Formula & Functional & Remark & Result & experiment \\
\hline
amorphous Ta0.7La0.3O1.6N0.4 on 4H-SiC & r2SCAN with hybrid band edges & a learned potential made the glass & valence band discontinuity (barrier for holes) 1.132 eV & - \\
crystalline Zr3NbN4 on an amorphous ZrO2 substrate, with 4.5 O/nm² at the interface & r2SCAN with HSE06 band edges & a learned potential made the glass; doubtful & p-type SBH 3.57 eV & - \\
hexagonal Cr2AlC (0001)/tetragonal InGaP2 (100) [zincblende (110)] interface & r2SCAN+rVV10 & this method failed a lab check: work of separation & work of separation 3.17 J m⁻² & - \\
K/AlGaSb2 (110) & r2SCAN with HSE06 band edges & this method failed a lab check: a barrier's change between two contacts on one III–V crystal; this method failed a lab check: a barrier's change between two nitrides or other such compounds on Si or Ge & n-type SBH 0.24 eV; p-type SBH 0.61 eV & - \\
Ag/ZnSe (001) & r2SCAN with HSE06 band edges & this method failed a lab check: a barrier's change between two contacts on one III–V crystal; this method failed a lab check: a barrier's change between two nitrides or other such compounds on Si or Ge & n-type SBH 1.31 eV; p-type SBH 0.98 eV & Ag on ZnSe: Schottky barrier for electrons = 1.21 eV (300 K, n-type) \\
CdS/AlSb0.75As0.25 heterostructure grown on MgSe(110) & HSE06+SOC & - & valence band lineup (first layer measured from the second layer) -1.761 eV; calculated bandgap of the first layer 2.021 eV; calculated bandgap of the second layer 1.207 eV & - \\
La(111) on TiSi-ended Ti5Si3(0001) (Mn5Si3 structure) & r2SCAN+rVV10 & - & work of separation 2.59 J m⁻²; Wad (capped at 2γ_metal) 1.70 J m⁻²; wetting angle 0 °; film–substrate separation 2.30 Å & - \\
I4/mmm Sr2ZnN2(001) on P-3m1 HfSe2(0001) & r2SCAN+rVV10 & - & work of separation 0.79 J m⁻²; shortest nearest-neighbor distance across the interface 3.13 Å; interface dipole -3.32 eV & - \\